Computed values

Crystal & Case & Functional & Remark & Quadrupole coupling C_Q of ²H [MHz] & Field-gradient asymmetry η \\
\hline
amorphous In-Ga-Zn-O (In:Ga:Zn = 3:1:1) & H atom (of a hydroxyl; nearest O at 0.993 and 1.82 Å; its O has In at 2.17 Å (which has 5 O), In at 2.37 Å (6 O), In at 2.55 Å (6 O)) at interstitial H (charge +1; as a hydroxyl; nearest metals In at 2.4 Å, Zn at 2.6 Å, In at 2.6 Å, In at 2.9 Å and Ga at 3.0 Å) & HSE06 on r²SCAN geometries & such values missed their lab check, which had only other elements; a learned potential made the glass & 0.214 & 0.12 \\
amorphous In-Ga mixed oxide with a molar In-to-Ga ratio of 2:1 & H atom (neighbours In at 1.88 Å (which has 4 O), In at 2.21 Å (5 O); nearest O at 2.50 and 2.65 Å) at an O vacancy holding two H (charge 0; as two H on metals; the missing O was bonded to 4 In; nearest metals In at 2.2 Å, In at 2.2 Å, In at 2.3 Å, In at 2.4 Å and Ga at 3.7 Å) & LAK on r²SCAN geometries & such values missed their lab check, which had only other elements; a learned potential made the glass & 0.036 & 0.44 \\
amorphous In-Ga mixed oxide with a molar In-to-Ga ratio of 3:1 & H atom (neighbours In at 1.86 Å (which has 5 O), In at 1.91 Å (4 O); nearest O at 2.37 and 2.58 Å) at an O vacancy holding one H (charge +1; as H on metal; the missing O was bonded to 3 In and 1 Ga; nearest metals In at 2.0 Å, In at 2.1 Å, Ga at 2.1 Å, In at 2.7 Å and Ga at 3.7 Å) & LAK on r²SCAN geometries & such values missed their lab check, which had only other elements; a learned potential made the glass & 0.040 & 0.77 \\
amorphous In-Ga-Zn-O (In:Ga:Zn = 1:1:4) & H atom (of a hydroxyl; nearest O at 0.968 and 2.73 Å; its O has Zn at 2.05 Å (which has 4 O), Zn at 2.08 Å (4 O), In at 2.48 Å (5 O)) at an O vacancy holding two H (charge +2; as one H on metal and a hydroxyl; the missing O was bonded to 1 In, 1 Ga and 2 Zn; nearest metals Ga at 1.9 Å, Zn at 2.0 Å, In at 2.6 Å, Ga at 3.3 Å and Zn at 3.5 Å) & DFT (r2SCAN) & such values missed their lab check, which had only other elements; a learned potential made the glass; the structure isn't a minimum in HSE06 & 0.301 & 0.04 \\
amorphous In-Ga-Zn-O (In:Ga:Zn = 10:1:1) & H atom (neighbours Ga at 1.79 Å (which has 4 O), Zn at 2.03 Å (4 O), In at 2.20 Å (5 O); nearest O at 2.51 and 2.55 Å) at an O vacancy holding one H (charge +1; as H on metal; the missing O was bonded to 1 In, 1 Ga and 1 Zn; nearest metals Ga at 1.8 Å, Zn at 2.0 Å, In at 2.2 Å, In at 3.3 Å and In at 3.7 Å) & DFT (r2SCAN) & such values missed their lab check, which had only other elements; a learned potential made the glass; the structure isn't a minimum in HSE06 & 0.040 & 0.56 \\
amorphous Ga-Zn oxide (Ga:Zn = 1:5) & H atom (neighbours Ga at 1.64 Å (which has 3 O), Zn at 1.73 Å (3 O); nearest O at 2.53 and 2.78 Å) at an O vacancy holding two H (charge +2; as one H on metal and a hydroxyl; the missing O was bonded to 1 Ga and 3 Zn; nearest metals Ga at 1.7 Å, Zn at 2.1 Å, Zn at 2.1 Å, Zn at 2.3 Å and Zn at 3.4 Å) & HSE06 on r²SCAN geometries & such values missed their lab check, which had only other elements; a learned potential made the glass & 0.066 & 0.46 \\
amorphous In-Zn oxide (In:Zn = 5:1) & H atom (of a hydroxyl; nearest O at 0.984 and 1.82 Å; its O has In at 2.19 Å (which has 5 O), In at 2.22 Å (6 O), In at 2.44 Å (6 O)) at interstitial H (charge -1; as a hydroxyl; nearest metals In at 2.5 Å, In at 2.6 Å, In at 2.6 Å, In at 2.8 Å and In at 2.9 Å) & DFT (r2SCAN) & such values missed their lab check, which had only other elements; a learned potential made the glass; it may ionize in a larger cell; metals trap two of the electrons, and in HSE06 such forms are almost never as stable as charge +1 & 0.239 & 0.07 \\
amorphous In-Ga-Zn-O (In:Ga:Zn = 2:1:1) & H atom (neighbours Ga at 1.61 Å (which has 5 O); nearest O at 2.53 and 2.60 Å) at interstitial H (charge -1; as H on metal; nearest metals Ga at 1.6 Å, In at 2.6 Å, Ga at 2.7 Å, Zn at 2.7 Å and Ga at 2.8 Å) & HSE06 on r²SCAN geometries & such values missed their lab check, which had only other elements; a learned potential made the glass; usually not the lowest form at this charge & 0.059 & 0.10 \\
amorphous In-Ga-Zn-O (In:Ga:Zn = 1:2:1) & H atom (of a hydroxyl; nearest O at 0.971 and 2.40 Å; its O has In at 2.17 Å (which has 5 O), In at 2.26 Å (6 O), Zn at 2.26 Å (5 O)) at interstitial H (charge +1; as a hydroxyl; nearest metals In at 2.6 Å, Zn at 2.7 Å, In at 2.8 Å, Zn at 2.9 Å and In at 3.0 Å) & DFT (r2SCAN) & such values missed their lab check, which had only other elements; a learned potential made the glass & 0.285 & 0.04 \\
amorphous In-Zn mixed oxide with a molar In-to-Zn ratio of 2:1 & H atom (neighbours Zn at 1.91 Å (which has 4 O), In at 2.01 Å (6 O), Zn at 2.06 Å (4 O); nearest O at 2.59 and 2.62 Å) at interstitial H (charge -1; as H on metal; nearest metals Zn at 1.9 Å, In at 2.0 Å, Zn at 2.1 Å, Zn at 2.8 Å and In at 3.3 Å) & DFT (r2SCAN) & such values missed their lab check, which had only other elements; a learned potential made the glass; usually not the lowest form at this charge & 0.019 & 0.65 \\
amorphous In-Ga-Zn oxide (In:Ga:Zn = 2:3:1) & H atom (neighbours Zn at 1.82 Å (which has 3 O), In at 2.05 Å (5 O); nearest O at 2.47 and 2.51 Å) at an O vacancy with one H 2.5 Å away (charge -1; as H on metal; the missing O was bonded to 2 In, 1 Ga and 1 Zn; the metals nearest to the vacant site are In at 1.6 Å, Ga at 1.7 Å, Zn at 2.3 Å, In at 2.6 Å and In at 3.5 Å) & HSE06 on r²SCAN geometries & such values missed their lab check, which had only other elements; a learned potential made the glass; metals trap two of the electrons, and in HSE06 such forms are almost never as stable as charge +1 & 0.036 & 0.56 \\
amorphous In-Ga-Zn oxide (In:Ga:Zn = 2:1:3) & H atom (of a hydroxyl; nearest O at 0.972 and 2.11 Å; its O has Ga at 2.04 Å (which has 5 O), Zn at 2.17 Å (6 O), In at 2.36 Å (5 O)) at interstitial H (charge +1; as a hydroxyl; nearest metals Ga at 2.5 Å, In at 2.5 Å, Ga at 2.8 Å, Zn at 2.9 Å and In at 2.9 Å) & DFT (r2SCAN) & such values missed their lab check, which had only other elements; a learned potential made the glass & 0.276 & 0.07 \\